Cd<sub>2</sub>RuSc<sub>2</sub> (I4/mmm, tetragonal) by r2SCAN => lowest optical phonon at the zone centre (negative if imaginary) 86.10 cm⁻¹
CaMg2Cd3 (P4/mmm) by MACE-MPA-0 (machine-learned potential) => lowest optical phonon at the zone centre (negative if imaginary) 58.81 cm⁻¹
TlSbF4 (C2), +2% biaxial strain in the (001) plane, other dimensions held by r2SCAN => lowest optical phonon at the zone centre (negative if imaginary) 39.07 cm⁻¹
ScI3 (R-3), -3% biaxial strain in the (0001) plane by PET-OMat-S+D3(BJ) (machine-learned potential) => lowest optical phonon at the zone centre (negative if imaginary) 46.44 cm⁻¹
PtNiRh<sub>4</sub>La<sub>2</sub>B<sub>2</sub> (I4/mmm, tetragonal) by SevenNet-l3i5 (machine-learned potential) => lowest optical phonon at the zone centre (negative if imaginary) -33.58 cm⁻¹
H<sub>2</sub>Sn<sub>2</sub>SOI<sub>2</sub> (Cm, monoclinic) by r2SCAN+rVV10 => lowest optical phonon at the zone centre (negative if imaginary) -67.80 cm⁻¹
γ-tungstia, +3% uniaxial deformation along [010], cell otherwise fixed by HSE06 => lowest optical phonon at the zone centre (negative if imaginary) 65.76 cm⁻¹
Ga<sub>3</sub>La<sub>2</sub>C (Imm2, orthorhombic) by PBEsol => lowest optical phonon at the zone centre (negative if imaginary) -88.75 cm⁻¹
A15 AuV<sub>3</sub> by PET-MAD-S 1.6 (machine-learned potential) => lowest optical phonon at the zone centre (negative if imaginary) 77.72 cm⁻¹
VTlCs<sub>2</sub>Se<sub>4</sub> (I-42m, tetragonal), -2.25% uniaxial deformation along [110], cell otherwise fixed by PBEsol => lowest optical phonon at the zone centre (negative if imaginary) 33.24 cm⁻¹
stannite-type AZTS, (001) biaxial strain, ε = +1% by HSE06 => lowest optical phonon at the zone centre (negative if imaginary) 50.24 cm⁻¹
CuPd<sub>2</sub>Cd (Fm-3m, cubic), with the lattice vectors of ZnPd<sub>2</sub>Cu by r2SCAN => lowest optical phonon at the zone centre (negative if imaginary) 184.2 cm⁻¹
AlGa<sub>2</sub>InSb<sub>2</sub>As<sub>2</sub> (Cm, monoclinic) by HSE06 => lowest optical phonon at the zone centre (negative if imaginary) 50.07 cm⁻¹
InV<sub>2</sub>Hf<sub>3</sub> (Cmmm, orthorhombic) by HSE06 => lowest optical phonon at the zone centre (negative if imaginary) 42.49 cm⁻¹
Al<sub>3</sub>NPAs (Imm2, orthorhombic) by PET-OMat-S (machine-learned potential) => lowest optical phonon at the zone centre (negative if imaginary) 100.7 cm⁻¹
zinc orthosilicate-III (Pnma, orthorhombic), applied [001]–[010] shear of +4.5% by PBEsol => lowest optical phonon at the zone centre (negative if imaginary) 65.61 cm⁻¹
WIr2Cu (I4/mmm) by HSE06 => lowest optical phonon at the zone centre (negative if imaginary) 126.3 cm⁻¹
Ba<sub>4</sub>PI<sub>4</sub>Br (C2/m, monoclinic), (100) biaxial strain, ε = +0.8% by PBEsol => lowest optical phonon at the zone centre (negative if imaginary) 15.97 cm⁻¹, mean electronic relative permittivity 4.246, long-wavelength refractive index (mean over directions) 2.061
CsNaCdO2 (C2/m) by r2SCAN => lowest optical phonon at the zone centre (negative if imaginary) 39.75 cm⁻¹, mean electronic relative permittivity 3.721, long-wavelength refractive index (mean over directions) 1.929
Rh<sub>2</sub>BaSb<sub>2</sub> (I4/mmm, tetragonal) by r2SCAN => lowest optical phonon at the zone centre (negative if imaginary) 79.40 cm⁻¹
InCuPdHf (F-43m, cubic) by PBEsol => lowest optical phonon at the zone centre (negative if imaginary) 114.5 cm⁻¹
AlZn<sub>3</sub>Ni<sub>4</sub> (I4/mmm, tetragonal), at p = 7.5 GPa by SevenNet-0 (machine-learned potential) => lowest optical phonon at the zone centre (negative if imaginary) 124.3 cm⁻¹
TlK<sub>2</sub>PO<sub>4</sub> (Imm2, orthorhombic) by MACE-MPA-0 (machine-learned potential) => lowest optical phonon at the zone centre (negative if imaginary) 37.55 cm⁻¹
fluorite-type In<sub>2</sub>Pt, applied [110]–[001] shear of +3% by SevenNet-l3i5 (machine-learned potential) => lowest optical phonon at the zone centre (negative if imaginary) 109.7 cm⁻¹